Simulation summary

H interstitial in an amorphous In-Ti mixed oxide (In:Ti = 5:1 by moles of metal) (155-atom sample no. 1) was studied in HSE06 (remark: a learned potential made the glass; not checked against measurements; the RPA puts such levels lower in energy), where its transition level below conduction band (+1/-1, between each charge's most stable site, counting only the hydride at -1) equals -0.90 eV and its transition level below conduction band (+1/-1, between each charge's most stable site) equals -0.45 eV.
substitutional As on the Ti site 1.0 Å below the Si-terminated C49-TiSi2(021) surface (axes a < c < b, As relaxes off the site) was studied in BEEF-vdW on rescaled rev-vdW-DF2 geometries (remark: the same calculation in rev-vdW-DF2 missed its lab check on pure metals; the real surface would probably be partly covered by its own adatoms), where its substitution energy (As taken from gaseous AsH3 minus 3/2 H2, Ti returned to solid Ti) equals 1.77 eV.
Within r2SCAN, the recoil ejection of Cl from the surface of Si(111), with one Cl on each top Si atom (kick 50° from the outward normal at a random open azimuth to the Cl atom, which has 1 Cl-Si bond to the surface and is outermost, 1.15 nm² cell at 0 K) (remark: this method missed its lab check on differences between elements' cohesive energies) is found to have a frozen-atom removal energy (to take neutral Cl far away with every atom frozen) of 4.02 eV.
ZnO (P63mc) with Bi on 6.25% of the Zn sites (2.6×10²¹ cm⁻³) (periodic array of neutral dopants, at the undoped r2SCAN lattice, no spin-orbit coupling) was studied in LAK on r2SCAN geometries (remark: the same calculation in HSE06 missed its lab check; the Fermi level is uncertain), where its Fermi level above the valence band edge equals 3.041 eV and its rise of the absorption edge equals 1.804 eV.
the aqueous cleavage of the Si-Ge bond of SiH2(GeH3)-GeH3 (a cluster model of SiGe) by F⁻ (4 further explicit waters, etchant at 1 mol/L, associative path) was studied in r2SCAN-D4/SMD//B3LYP-D4 (remark: this method missed its lab check; the change with temperature is unreliable; ωB97M-V's barriers for Ge and SiGe are far above those from measured etch rates), where its log10 of the Eyring rate per bond in s⁻¹ (80 °C, 1 mol/L of etchant) equals 0.6.
Within r2SCAN, an O atom (bonded to 3 Ga; to 4 Ga without the defect; 2.99 Å from the defect) at an O vacancy holding one H (charge -1; as H on metal; the missing O was bonded to 1 In and 2 Ga; nearest metals Ga at 1.6 Å, Ga at 2.0 Å, In at 2.2 Å, Ga at 3.3 Å and Ga at 3.3 Å) in a-In-Ga-O (cation ratio In:Ga = 1:5) (remark: not checked against measurements; a learned potential made the glass; metals trap two of the electrons, and in HSE06 such forms are almost never as stable as charge +1; without the cell's charged background, about 0.2 eV higher per unit of positive charge; with the core hole its sign may differ) is found to have an initial-state O 1s binding-energy shift (relative to its element's mean in the defect-free film) of 0.12 eV and an initial-state O 1s binding-energy shift (relative to the same atom without the defect) of -0.30 eV.
A surface O atom (bonded to 4 La; 1.0 Å below the adsorbate-free surface's top heavy atom) beside reacted Si2H6 (split into SiH3 (on O) and SiH3 (on La)) on clean hexagonal La2O3(0001) (coverage 0.83 per nm²) was studied in PBEsol ΔSCF on r2SCAN+rVV10 geometries (remark: its lab check passed, but had no case like this; other products may be lower; a little less sure, as it converged slowly), where its core-level O 1s binding energy (from the vacuum level of the adsorbate-free surface, calibrated to one measured line) equals 533.25 eV.
the dissociation of adsorbed N2O into adsorbed NO and N on CH2CHCH2-precovered Mo(110) (2.7 CH2CHCH2 per nm²) (1.12 nm² cell) was studied in r2SCAN+rVV10//rev-vdW-DF2 (remark: not checked against measurements; an adsorbed state may be short-lived; it may split as it lands), where its reaction energy (each species adsorbed separately) equals -1.93 eV.
Within PBE0-D3(BJ)/SMD//B3LYP-D4, Ge–O bond cleavage in Ge(OH)3-OSiH3 (a cluster model of SiGe oxide) by aqueous OH⁻ (no further explicit waters, etchant at 1 mol/L, associative path) (remark: this method missed its lab check; with so few waters the barrier may be far off) is found to have a Gibbs energy barrier at 25 °C (largest rise from the reactants or any minimum reached first) of 44.7 kJ/mol and a log10 of the Eyring rate per bond in s⁻¹ (25 °C, 1 mol/L of etchant) of 5.0.
An H atom (no metal; nearest O at 2.42 and 2.93 Å; H at 0.748 Å) at an O vacancy with two H 2.4 and 2.7 Å away (charge +1; as H2; the missing O was bonded to 1 In, 1 Ga and 1 Zn; the metals nearest to the vacant site are Ga at 2.0 Å, Zn at 2.0 Å, In at 2.9 Å, Ga at 3.1 Å and Ga at 3.2 Å) in a-InGaZnO (In:Ga:Zn = 1:2:1) was studied in HSE06 on r2SCAN geometries (remark: not checked against measurements; a learned potential made the glass; this form is never the stable one in HSE06), where its isotropic ¹H hyperfine coupling equals 3.3 MHz, its principal ¹H hyperfine value (smallest in size) equals 0.1 MHz, its principal ¹H hyperfine value (middle in size) equals -2.7 MHz and its principal ¹H hyperfine value (largest in size) equals 12.5 MHz.
A Ga atom (bonded to 4 O; 3.36 Å from the defect) at an O vacancy (charge +2; the missing O was bonded to 4 Ga; nearest metals Ga at 2.1 Å, Ga at 2.2 Å, Ga at 2.3 Å, Ga at 2.5 Å and Ga at 3.4 Å) in amorphous Ga2O3 was studied in LAK on r2SCAN geometries (remark: such values missed their lab check; a learned potential made the glass), where its quadrupole coupling C_Q of ⁷¹Ga equals 12.9 MHz.
Within ωB97M-V//r2SCAN+rVV10, the reaction Al(CH3COO)* + 2 F* → Al vacancy + AlF2(CH3COO)(g) at a top Al atom (originally bonded to 5 F) on fivefold-coordinated site on the α-AlF3 (01-12) surface (1.92 nm² cell) (remark: not checked against measurements) is found to have a desorption energy of the etch product of 6.27 eV.
oxygen interstitial near the interface between monoclinic ZrO2(001) and amorphous SiO2 (2.4 Å into the monoclinic ZrO2 from interface 1, bonded to 1 O at charge +2, bonded to 1 Si + 1 Zr at charge -2, Fermi level at the VBM of monoclinic ZrO2, against O2 molecules) was studied in HSE06 (remark: one site in one model; the defect moves or rebonds away from this site; not checked against measurements), where its formation energy (charge +1) equals -0.14 eV, its formation energy (charge 0) equals 0.93 eV, its formation energy (charge -1) equals 3.42 eV and its formation energy (charge -2) equals 5.43 eV.
Within HSE06, copper on the gallium site in ordered Ga0.25Al0.75P (P-43m) (an ordered alloy) (remark: this method missed its lab check on levels) is found to have a zero phonon line (hole capture at charge -2) of 1.21 eV, a relaxation energy (hole capture at charge -2) of 0.19 eV, a mean phonon energy (hole capture at charge -2) of 37 meV, a lower bound on the Huang Rhys factor (hole capture at charge -2) of 5.1, a classical barrier to nonradiative capture (hole capture at charge -2) of 1.38 eV and an emission peak if radiative (hole capture at charge -2) of 1.02 eV.
Within r2SCAN molecular dynamics, one impact of a neutral 25 eV Ar atom on Si0.5Ge0.5(100)-(2×1), with one Cl on each dimer atom (incident along the normal, aimed at a point 0.1 Å from the highest Si atom, on a line that passes 0.64 Å from Cl 1.9 Å above the top and 0.10 Å from Si at the top, slab at 0 K, depths below the host's highest atom, negative above it) (remark: one trajectory, not a mean) is found to have a kinetic energy of the slab (at 507.3 fs) of 5.85 eV and a kinetic energy of the slab (at 675.3 fs) of 3.62 eV.
Within HSE06 ΔSCF on r2SCAN+rVV10 geometries, a C atom (in C12H28HfO4; bonded to H, O and 2 C; one of 4 alike) of reacted Hf(OiPr)4 (split into C9H21HfO3 (on O) and C3H7O (on Si)) on amorphous SiO2 with 4.1 Si-CH3 per nm² (coverage 0.34 per nm²) (remark: not checked against measurements; one small patch, and a learned potential made the glass; other products may be lower) is found to have a core-level C 1s binding-energy shift (relative to C bonded to H, O and 2 C in gaseous Hf(OiPr)4) of -0.40 eV.
Within rev-vdW-DF2, the surface reaction CH2NH2_ads → CH2_ads + NH2_ads at the Co/Si-terminated (110) surface of CoSi2 (remark: this method missed its lab check) is found to have an activation barrier from the adsorbed reactant of 1.02 eV.
Within LAK on r2SCAN geometries, an O atom (bonded to 2 In and 1 Ga at 1.92 to 2.15 Å) in a-In-Ga-O (cation ratio In:Ga = 2:1) (defect-free, quenched sample 5) (remark: such values missed their lab check; a learned potential made the glass) is found to have a quadrupole coupling C_Q of ¹⁷O of 3.51 MHz.
The reaction In(OiPr)* + iPrOH(g) → In(OiPr)2* + H* (on O) at a top In atom (originally bonded to 5 O) on clean In2O3(111), bixbyite (D5_3) structure (1.78 nm² cell) was studied in ωB97M-V//r2SCAN+rVV10 (remark: not checked against measurements; a state may be metastable), where its reaction energy of the ligand's uptake equals -1.01 eV.
Within HSE06, a complex of tantalum on the tin site and zinc on the tin site in cassiterite (stannic oxide) (charge 0, spin 1/2, about Cs symmetry, nucleus: Ta with 6 O at 1.86 to 2.09 Å, part of the defect, 4.92 Å from the atom with the most spin) (remark: transition-metal guests' couplings missed their lab check; the isotropic part lacks core polarization; in a test radical the isotropic part was over 25% off the all-electron value) is found to have an axial ¹⁸¹Ta hyperfine coupling b (A∥ = a + 2b) of 0.08 MHz.
Within r2SCAN+rVV10//rev-vdW-DF2, the reaction Ni(iPr-dad)2* → Ni(CH3CH(CH3)NCHCHNC(CH3)CH3)(iPr-dad)* + H* on Al/Ni-terminated NiAl(110) precovered with 21.9 Ni per nm² (1.64 nm² cell, iPr-dad: 1,4-diisopropyl-1,4-diazabutadiene) (remark: the same calculation in rev-vdW-DF2 missed its lab check on clean surfaces' barriers; may include the slab's own magnetism) is found to have an activation barrier from the adsorbed reactant of 0.69 eV and an energy of the transition state relative to the gas-phase reactant of -2.50 eV.
Within r2SCAN, Fe on Ge's site in diamond-cubic Ge (Fd-3m) (in its lowest form at each charge) (remark: the spin is unsure) is found to have an isotropic principal value of the elastic dipole (positive if it expands the crystal) (charge -1, Fermi level at the valence band top) of 0.4 eV.
the reaction CoCp(CO)2(g) + 2 Si2Cl6(g) + 5/2 H2(g) → CoSi(s) + 3 SiCl4(g) + CH3CH2CH3(g) + C2H2(g) + 2 CO(g) was studied in RPBE//rev-vdW-DF2 (remark: this method missed its lab check, putting depositions too far uphill), where its electronic reaction energy equals -0.21 eV, its reaction free energy with each gas at 1 bar (200 °C) equals -1.14 eV, its reaction free energy with each gas at 1 bar (300 °C) equals -1.38 eV and its reaction free energy with each gas at 1 bar (400 °C) equals -1.61 eV.
CH3 adsorbed on Si-terminated NbSi2(10-12) precovered with 3.9 N(CH3)2 per nm² (1.53 nm² cell) was studied in r2SCAN+rVV10//rev-vdW-DF2 (remark: the same calculation in rev-vdW-DF2 missed its lab check on clean surfaces), where its adsorption energy (negative if bound) equals -2.16 eV and its change in adsorption energy from the clean surface (positive if weaker) equals 0.36 eV.
Within r2SCAN on HSE06 geometries, copper on the germanium site in rutile germania (P42/mnm) (charge +1, spin 2, about C2v symmetry, nucleus: Cu with 6 O at 1.90 to 1.98 Å, part of the defect and with the most spin) (remark: transition-metal guests' couplings missed their lab check; not a gapped ground state in this method; the orbital term is left out, and may be large) is found to have an axial ⁶³Cu hyperfine coupling b (A∥ = a + 2b) of -9.19 MHz.
A complex of fluorine on the oxygen site and titanium on the hafnium site in ferroelectric orthorhombic hafnia (charge 0, spin 1/2, on the O site with 3 Hf at a mean 2.10 Å, about C1 symmetry, nucleus: Ti with 6 O at 2.04 to 2.39 Å and 1 F at 2.15 Å, part of the defect and with the most spin) was studied in r2SCAN on HSE06 geometries (remark: transition-metal guests' couplings missed their lab check; the electron may be partly the host's own; the orbital term is left out, and may be large; in a test radical the isotropic part was over 25% off the all-electron value), where its axial ⁴⁷Ti hyperfine coupling b (A∥ = a + 2b) equals 16.7 MHz.
the Si_C substitutional defect near the nitrided SiO2/4H-SiC(11-20) interface (6.8 Å into the 4H-SiC from interface 2, at a site bonded to 4 Si) was studied in r2SCAN (remark: one site in one model; the same calculation in HSE06 missed its lab check), where its effective correlation energy U (charge +1) equals 0.38 eV.
Within r2SCAN+rVV10//rev-vdW-DF2, the dissociation of adsorbed CH2C(CH2)NC(CH2)N into adsorbed CH2C(CH2)N and CH2CN on Ni/Si-terminated NiSi(010) (lattice parameters b < a < c) (remark: the same calculation in rev-vdW-DF2 missed its lab check; the surface itself rearranges; the barrier may be too low, as DFT didn't follow the whole path) is found to have an activation barrier from the adsorbed reactant of 0.55 eV.
Within ωB97M-V/C-PCM//B3LYP-D4, the aqueous cleavage of the Si-O bond of Si(OH)-O at a corner of the cube Si8O12, whose other corners bear H (a cluster model of SiO2) by water (helped by H3PO4) (3 further explicit waters, etchant at 1 mol/L, associative path) (remark: this method missed its lab check; the change with temperature is unreliable) is found to have a log10 of the Eyring rate per bond in s⁻¹ (80 °C, 1 mol/L of etchant) of -3.1 and a log10 of the Eyring rate per bond in s⁻¹ (160 °C, 1 mol/L of etchant) of -2.2.
Within r2SCAN with semicore states, an In atom (bonded to 6 O at 2.10 to 2.26 Å) in a-In-Zn-O (cation ratio In:Zn = 2:1) (defect-free, quenched sample 5) (remark: such values missed their lab check, which had only other elements; a learned potential made the glass) is found to have a quadrupole coupling C_Q of ¹¹⁵In of -188 MHz.
Ge on Zn's site in ZnTe (F-43m) (neutral) was studied in r2SCAN, where its distance from Ge to Te (the 4 nearest Te) equals 2.86 Å and its stretching force constant between Ge and Te (the 4 nearest Te) equals 3.5 eV/Å².
A surface N atom (bonded to 3 Al, and to Si of the adsorbate; 0.2 Å above the adsorbate-free surface's top heavy atom) beside reacted SiHCl3 (split into Cl2HSi (on Al and N) and Cl (on Al)) on bare AlN (10-10) substrate (coverage 1.08 per nm²) was studied in r2SCAN+rVV10 (remark: other products may be lower), where its shortest bond length N-Al equals 1.96 Å, its longest bond length N-Al equals 1.98 Å and its bond length N-Si (to the adsorbate) equals 1.72 Å.